DFT-HSE06 gives a complex of calcium replacing gallium and sulfur replacing nitrogen (Ca_Ga–S_N) in wurtzite GaN (charge +1, spin 1/2, about Cs symmetry, nucleus: Ga with 4 N at 1.93 to 1.95 Å, 3.34 Å from the atom with the most spin) (remark: the isotropic part lacks core polarization) an isotropic hyperfine parameter a(⁶⁹Ga) of -10.2 MHz and a b(⁶⁹Ga) (axial hf term, A∥ = a + 2b) of 0.54 MHz. PBEsol on HSE06 geometries gives a complex of aluminum replacing gallium and lithium replacing gallium (Al_Ga–Li_Ga) in beta-Ga2O3 (charge -1, spin 1/2, on the Ga site with 4 O at a mean 1.84 Å and the Ga site with 6 O at a mean 2.00 Å, about C1 symmetry, nucleus: Ga with 4 O at 1.83 to 1.86 Å, 4.27 Å from the atom with the most spin) (remark: the isotropic part lacks core polarization) an isotropic hyperfine parameter a(⁶⁹Ga) of -5.20 MHz and a b(⁶⁹Ga) (axial hf term, A∥ = a + 2b) of 0.21 MHz.